Simulation summary

LDA gives TiNbC2 (R3m, #160) (with the lattice vectors of TiCrC2) a DOS near E_F (about ±0.2 eV) of 0.357 states/eV per atom and an average Fermi velocity of 3.909 10⁵ m/s.
r²SCAN+rVV10 gives TaCo2Ni (P4/mmm, #123) a DOS near E_F (about ±0.2 eV) of 0.284 states/eV per atom, an average Fermi velocity of 3.589 10⁵ m/s, a spin polarization near E_F of -84.88 % and a highest spin magnetic moment among all atomic sites of 0.605 μB.
GGA-PBEsol gives W3Rh5 (Amm2) (at 1.5 GPa) a DOS near E_F (about ±0.2 eV) of 0.784 states/eV per atom.
PBEsol+D3 predicts that Ag2AuIn (R3m) (on the lattice of Ag2ZnIn) has a DOS near E_F (about ±0.2 eV) of 0.324 states/eV per atom.